Simulation summary

When cubic Ca4Al6O12S in #217 is calculated with r²SCAN, the band gap pressure coefficient is 63.9 meV/GPa, the calculated ∂E_g/∂(ln V) is -6.11 eV, the calculated derivative of the smallest direct gap with respect to ln V is -6.11 eV and the bulk modulus (K) is 95.6 GPa. We ran r2SCAN+rVV10 on orthorhombic Sr2BiInSe5 in #36 and found that its band gap pressure coefficient is 1.7 meV/GPa, its calculated ∂E_g/∂(ln V) is -0.07 eV, its calculated derivative of the smallest direct gap with respect to ln V is -0.21 eV and its bulk modulus (K) is 43.6 GPa. When orthorhombic BaFe3(PO4)3 in #74 is calculated with r2SCAN+U, the band gap pressure coefficient is -0.9 meV/GPa, the calculated ∂E_g/∂(ln V) is 0.11 eV, the calculated derivative of the smallest direct gap with respect to ln V is 0.23 eV, the volume dependence of the magnetic moment, ∂ln m/∂ln V is 0.05 and the bulk modulus (K) is 114 GPa. We ran r2SCAN+rVV10 on monoclinic Cs2SnSeS2 in #12 and found that its band gap pressure coefficient is 70.0 meV/GPa, its calculated ∂E_g/∂(ln V) is -1.12 eV, its calculated derivative of the smallest direct gap with respect to ln V is -0.54 eV and its bulk modulus (K) is 15.9 GPa. When monoclinic K2FeP2S6 in #14 is calculated with r²SCAN, the band gap pressure coefficient is -7.8 meV/GPa, the calculated ∂E_g/∂(ln V) is 0.11 eV, the calculated derivative of the smallest direct gap with respect to ln V is 0.08 eV, the volume dependence of the magnetic moment, ∂ln m/∂ln V is 0.00 and the bulk modulus (K) is 14.7 GPa. When monoclinic PtAu(SO4)2 in #12 is calculated with r²SCAN, the band gap pressure coefficient is -65.5 meV/GPa, the calculated ∂E_g/∂(ln V) is 1.78 eV, the volume dependence of the magnetic moment, ∂ln m/∂ln V is 0.12 and the bulk modulus (K) is 27.2 GPa. When marcasite LiO2 is calculated with r²SCAN, the band gap pressure coefficient is -27.4 meV/GPa, the calculated ∂E_g/∂(ln V) is 1.36 eV, the calculated derivative of the smallest direct gap with respect to ln V is 0.85 eV, the volume dependence of the magnetic moment, ∂ln m/∂ln V is 0.92 and the bulk modulus (K) is 49.6 GPa. When AlZrSbO6 in P42nm is calculated with r²SCAN, the band gap pressure coefficient is 14.4 meV/GPa, the calculated ∂E_g/∂(ln V) is -3.08 eV, the calculated derivative of the smallest direct gap with respect to ln V is -3.08 eV and the bulk modulus (K) is 213 GPa. When trigonal Ba2PdPtO6 in #164 is calculated with r²SCAN, the band gap pressure coefficient is 1.6 meV/GPa, the calculated ∂E_g/∂(ln V) is -0.14 eV, the calculated derivative of the smallest direct gap with respect to ln V is -0.40 eV and the bulk modulus (K) is 83.7 GPa. When BaCuScS3 in Cmcm is calculated with r²SCAN, the band gap pressure coefficient is -12.5 meV/GPa, the calculated ∂E_g/∂(ln V) is 0.81 eV, the calculated derivative of the smallest direct gap with respect to ln V is 0.08 eV and the bulk modulus (K) is 64.7 GPa. When tetragonal MgHg3Se4 in #121 is calculated with r2SCAN+rVV10, the band gap pressure coefficient is 39.8 meV/GPa, the calculated ∂E_g/∂(ln V) is -2.09 eV, the calculated derivative of the smallest direct gap with respect to ln V is -2.09 eV and the bulk modulus (K) is 52.4 GPa. When tetragonal Li2InAlTe4 in #82 is calculated with r2SCAN+rVV10, the band gap pressure coefficient is -22.5 meV/GPa, the calculated ∂E_g/∂(ln V) is 0.66 eV, the calculated derivative of the smallest direct gap with respect to ln V is -2.17 eV and the bulk modulus (K) is 29.6 GPa. We ran r²SCAN on Cu2ZnSiTe2S2 in Fmm2 and found that its band gap pressure coefficient is 15.4 meV/GPa, its calculated ∂E_g/∂(ln V) is -1.02 eV, its calculated derivative of the smallest direct gap with respect to ln V is -1.02 eV and its bulk modulus (K) is 66.6 GPa. When monoclinic La5Ta2O12 in #12 is calculated with r²SCAN, the band gap pressure coefficient is -6.5 meV/GPa, the calculated ∂E_g/∂(ln V) is 0.92 eV, the calculated derivative of the smallest direct gap with respect to ln V is 0.95 eV, the volume dependence of the magnetic moment, ∂ln m/∂ln V is 0.84 and the bulk modulus (K) is 142 GPa. When cubic Na4Al3Si3O12I in #218 is calculated with r²SCAN, the band gap pressure coefficient is 84.4 meV/GPa, the calculated ∂E_g/∂(ln V) is -5.15 eV, the calculated derivative of the smallest direct gap with respect to ln V is -5.15 eV and the bulk modulus (K) is 61.0 GPa. When cubic NbVF6 in #225 is calculated with r2SCAN+U, the band gap pressure coefficient is -11.1 meV/GPa, the calculated ∂E_g/∂(ln V) is 0.92 eV, the calculated derivative of the smallest direct gap with respect to ln V is 0.88 eV, the volume dependence of the magnetic moment, ∂ln m/∂ln V is 0.23 and the bulk modulus (K) is 83.4 GPa. When monoclinic Sc2Se3 in #12 is calculated with r²SCAN, the band gap pressure coefficient is -67.2 meV/GPa, the calculated ∂E_g/∂(ln V) is 3.52 eV, the calculated derivative of the smallest direct gap with respect to ln V is 1.16 eV and the bulk modulus (K) is 52.3 GPa. When YAB (YAl3(BO3)4) in #155 is calculated with r²SCAN, the band gap pressure coefficient is 15.2 meV/GPa, the calculated ∂E_g/∂(ln V) is -2.98 eV, the calculated derivative of the smallest direct gap with respect to ln V is -2.91 eV and the bulk modulus (K) is 196 GPa. When triclinic KC3O5N4H in #2 is calculated with r²SCAN, the band gap pressure coefficient is -32.1 meV/GPa, the calculated ∂E_g/∂(ln V) is 0.55 eV, the calculated derivative of the smallest direct gap with respect to ln V is 0.55 eV and the bulk modulus (K) is 17.1 GPa. We ran r2SCAN+rVV10 on triclinic Na2Ni(CN)4·3H2O in #2 and found that its band gap pressure coefficient is -156 meV/GPa, its calculated ∂E_g/∂(ln V) is 3.38 eV, its calculated derivative of the smallest direct gap with respect to ln V is 3.38 eV and its bulk modulus (K) is 21.7 GPa. When La2AsN in P2/c is calculated with r2SCAN+rVV10, the band gap pressure coefficient is -53.8 meV/GPa, the calculated ∂E_g/∂(ln V) is 2.83 eV, the calculated derivative of the smallest direct gap with respect to ln V is 2.63 eV and the bulk modulus (K) is 52.6 GPa. When monoclinic ScP5 in #11 is calculated with r²SCAN, the band gap pressure coefficient is -14.3 meV/GPa, the calculated ∂E_g/∂(ln V) is 1.02 eV, the calculated derivative of the smallest direct gap with respect to ln V is 0.31 eV and the bulk modulus (K) is 71.6 GPa. We ran r2SCAN+U on orthorhombic CaCrF5 in #71 and found that its band gap pressure coefficient is 16.8 meV/GPa, its calculated ∂E_g/∂(ln V) is -1.38 eV, its calculated derivative of the smallest direct gap with respect to ln V is -1.40 eV, its volume dependence of the magnetic moment, ∂ln m/∂ln V is 0.05 and its bulk modulus (K) is 82.3 GPa. We ran r2SCAN+U on MnTa3(PO4)6 in P1 and found that its band gap pressure coefficient is -2.4 meV/GPa, its calculated ∂E_g/∂(ln V) is 0.15 eV, its calculated derivative of the smallest direct gap with respect to ln V is -0.14 eV, its volume dependence of the magnetic moment, ∂ln m/∂ln V is 0.00 and its bulk modulus (K) is 63.4 GPa. We ran r2SCAN+U on Ba2BiFeO6 in Fm-3m and found that its band gap pressure coefficient is 25.5 meV/GPa, its calculated ∂E_g/∂(ln V) is -3.60 eV, its calculated derivative of the smallest direct gap with respect to ln V is -3.60 eV, its volume dependence of the magnetic moment, ∂ln m/∂ln V is 0.02 and its bulk modulus (K) is 141 GPa. When monoclinic CaGeSiO5 in #15 is calculated with r²SCAN, the band gap pressure coefficient is 71.2 meV/GPa, the calculated ∂E_g/∂(ln V) is -10.8 eV, the calculated derivative of the smallest direct gap with respect to ln V is -10.2 eV and the bulk modulus (K) is 152 GPa. When monoclinic MnPO4·H2O in #15 is calculated with r2SCAN+U, the band gap pressure coefficient is -24.1 meV/GPa, the calculated ∂E_g/∂(ln V) is 1.56 eV, the calculated derivative of the smallest direct gap with respect to ln V is 1.47 eV, the volume dependence of the magnetic moment, ∂ln m/∂ln V is 0.11 and the bulk modulus (K) is 64.6 GPa. We ran r²SCAN on monoclinic Ca5N2S2 in #12 and found that its band gap pressure coefficient is 28.8 meV/GPa, its calculated ∂E_g/∂(ln V) is -1.84 eV, its calculated derivative of the smallest direct gap with respect to ln V is -2.41 eV and its bulk modulus (K) is 63.7 GPa. When orthorhombic SrLa3Ni2O8 in #38 is calculated with r2SCAN+U, the band gap pressure coefficient is -2.0 meV/GPa, the calculated ∂E_g/∂(ln V) is 0.31 eV, the calculated derivative of the smallest direct gap with respect to ln V is -0.13 eV, the volume dependence of the magnetic moment, ∂ln m/∂ln V is 0.35 and the bulk modulus (K) is 156 GPa. When trigonal Nb3TeI4Cl3 in #156 is calculated with r2SCAN+rVV10, the band gap pressure coefficient is 0.4 meV/GPa, the calculated ∂E_g/∂(ln V) is -0.01 eV, the calculated derivative of the smallest direct gap with respect to ln V is 0.00 eV and the bulk modulus (K) is 20.5 GPa. When tetragonal AgInGeS4 in #82 is calculated with r2SCAN+rVV10, the band gap pressure coefficient is 69.7 meV/GPa, the calculated ∂E_g/∂(ln V) is -2.51 eV, the calculated derivative of the smallest direct gap with respect to ln V is -0.11 eV and the bulk modulus (K) is 36.0 GPa. When ZnFe3(P2O7)2 in P21/c is calculated with r2SCAN+U, the band gap pressure coefficient is 44.2 meV/GPa, the calculated ∂E_g/∂(ln V) is -4.67 eV, the calculated derivative of the smallest direct gap with respect to ln V is -4.62 eV, the volume dependence of the magnetic moment, ∂ln m/∂ln V is 0.04 and the bulk modulus (K) is 106 GPa.